Crystal & Symmetry & Theory & Result \\
\hline
Co1 Ga1 Th1 & P-62m, #189 & r2SCAN & width of the spectral range with hyperbolic behavior 0.00 eV; chroma 2; L* colour parameter 79; a* (redness/greenness) 2; b* (yellowness/blueness) -1; lowest plasma energy ħω_p over all polarisations 2.74 eV \\
Ba1 Ge6 & Cmcm, #63 & r2SCAN & width of the spectral range with hyperbolic behavior 0.57 eV; chroma 4; L* colour parameter 78; a* (redness/greenness) -1; b* (yellowness/blueness) -4; lowest plasma energy ħω_p over all polarisations 1.74 eV \\
H3 Hg4 Sc1 & P3m1, #156 & r2SCAN+rVV10 & width of the spectral range with hyperbolic behavior 0.00 eV; chroma 5; L* colour parameter 80; a* (redness/greenness) 4; b* (yellowness/blueness) -3; flat-surface solar absorptance 44 % \\
Ca1 Ge2 Pd2 & P4/nmm, #129 & r2SCAN & width of the spectral range with hyperbolic behavior 0.00 eV; chroma 16; L* colour parameter 86; a* (redness/greenness) -3; b* (yellowness/blueness) 16; lowest plasma energy ħω_p over all polarisations 3.48 eV \\
Y5PdTe4 & Cmcm & r2SCAN & width of the spectral range with hyperbolic behavior 0.00 eV; chroma 7; L* colour parameter 58; a* (redness/greenness) 7; b* (yellowness/blueness) 2; lowest plasma energy ħω_p over all polarisations 1.22 eV \\
Li2 Mg2 Pt1 & R-3m, #166 & r2SCAN+rVV10 & width of the spectral range with hyperbolic behavior 0.00 eV; chroma 14; L* colour parameter 89; a* (redness/greenness) -3; b* (yellowness/blueness) 13; lowest plasma energy ħω_p over all polarisations 4.03 eV \\
Au2 Nb3 & I4/mmm, #139 & r2SCAN & width of the spectral range with hyperbolic behavior 0.00 eV; chroma 3; L* colour parameter 80; a* (redness/greenness) -3; b* (yellowness/blueness) 0.00; lowest plasma energy ħω_p over all polarisations 3.61 eV \\
Pt2 Ra1 & Fd-3m, #227 & r2SCAN & width of the spectral range with hyperbolic behavior 0.00 eV; chroma 18; L* colour parameter 81; a* (redness/greenness) -10; b* (yellowness/blueness) 15; lowest plasma energy ħω_p over all polarisations 3.10 eV \\
Ca1 P2 Pt2 Y1 & P-6m2, #187 & r2SCAN+rVV10 & width of the spectral range with hyperbolic behavior 0.00 eV; chroma 10; L* colour parameter 74; a* (redness/greenness) -1; b* (yellowness/blueness) 10; lowest plasma energy ħω_p over all polarisations 2.13 eV \\
Au2 Mg3 & P4/mbm, #127 & r2SCAN & width of the spectral range with hyperbolic behavior 0.00 eV; chroma 3; L* colour parameter 94; a* (redness/greenness) 1; b* (yellowness/blueness) 3; lowest plasma energy ħω_p over all polarisations 6.64 eV \\
Zr2S & Pnnm & r2SCAN+rVV10 & width of the spectral range with hyperbolic behavior 0.00 eV; chroma 3; L* colour parameter 78; a* (redness/greenness) 0.00; b* (yellowness/blueness) 3; lowest plasma energy ħω_p over all polarisations 1.62 eV \\
Ca1 Ga1 Ge1 Ni1 & Cmcm, #63 & r2SCAN & width of the spectral range with hyperbolic behavior 0.00 eV; chroma 12; L* colour parameter 76; a* (redness/greenness) 0.00; b* (yellowness/blueness) 12; lowest plasma energy ħω_p over all polarisations 4.55 eV \\
Bi4 Hg3 Na2 Pb1 & P4/mmm, #123 & r2SCAN+rVV10 & width of the spectral range with hyperbolic behavior 0.00 eV; chroma 6; L* colour parameter 88; a* (redness/greenness) -4; b* (yellowness/blueness) 5; lowest plasma energy ħω_p over all polarisations 2.33 eV \\
C1 N1 Ta2 & R-3m, #166 & r2SCAN & width of the spectral range with hyperbolic behavior 0.72 eV; chroma 3; L* colour parameter 85; a* (redness/greenness) 2; b* (yellowness/blueness) 3; lowest plasma energy ħω_p over all polarisations 4.40 eV \\
Ba2 Sr3 Zn7 & P-62m, #189 & r2SCAN & width of the spectral range with hyperbolic behavior 0.00 eV; chroma 16; L* colour parameter 86; a* (redness/greenness) 0.00; b* (yellowness/blueness) 16; lowest plasma energy ħω_p over all polarisations 1.50 eV \\
As1 K1 S4 Zr3 & P2/m, #10 & r2SCAN+rVV10 & width of the spectral range with hyperbolic behavior 0.75 eV; chroma 15; L* colour parameter 49; a* (redness/greenness) -4; b* (yellowness/blueness) -15; lowest plasma energy ħω_p over all polarisations 0.04 eV \\
Ba1 Hf2 Se4 & C2/m, #12 & r2SCAN+rVV10 & width of the spectral range with hyperbolic behavior 0.75 eV; chroma 8; L* colour parameter 53; a* (redness/greenness) -3; b* (yellowness/blueness) -7; lowest plasma energy ħω_p over all polarisations 1.66 eV \\
Mg2 S5 Zr2 & P-3m1, #164 & r2SCAN & width of the spectral range with hyperbolic behavior 0.27 eV; chroma 12; L* colour parameter 50; a* (redness/greenness) -1; b* (yellowness/blueness) -12; lowest plasma energy ħω_p over all polarisations 1.01 eV \\
LuSe3 & P4/nmm & r2SCAN+rVV10 & width of the spectral range with hyperbolic behavior 2.52 eV; chroma 18; L* colour parameter 85; a* (redness/greenness) -6; b* (yellowness/blueness) 16; lowest plasma energy ħω_p over all polarisations 0.27 eV \\
Ba2Ca2Hg & I4/mmm & r2SCAN & width of the spectral range with hyperbolic behavior 0.00 eV; chroma 12; L* colour parameter 80; a* (redness/greenness) 12; b* (yellowness/blueness) -3; lowest plasma energy ħω_p over all polarisations 2.37 eV \\
gamma-PtBi$_2$ & - & r2SCAN+rVV10 & width of the spectral range with hyperbolic behavior 0.00 eV; chroma 1; L* colour parameter 83; a* (redness/greenness) -1; b* (yellowness/blueness) 1; lowest plasma energy ħω_p over all polarisations 3.05 eV \\
Sc1 Se4 Zr2 & Cmmm, #65 & r2SCAN & width of the spectral range with hyperbolic behavior 0.00 eV; chroma 13; L* colour parameter 52; a* (redness/greenness) 13; b* (yellowness/blueness) -2; lowest plasma energy ħω_p over all polarisations 4.51 eV \\
Mg1 Pd1 Sn1 & Pnma, #62 & r2SCAN & width of the spectral range with hyperbolic behavior 0.00 eV; chroma 33; L* colour parameter 82; a* (redness/greenness) 2; b* (yellowness/blueness) 33; lowest plasma energy ħω_p over all polarisations 4.78 eV \\
Ba1 Sb1 Te5 Zr2 & Imm2, #44 & r2SCAN+rVV10 & width of the spectral range with hyperbolic behavior 0.83 eV; chroma 7; L* colour parameter 67; a* (redness/greenness) 2; b* (yellowness/blueness) -7; lowest plasma energy ħω_p over all polarisations 0.87 eV \\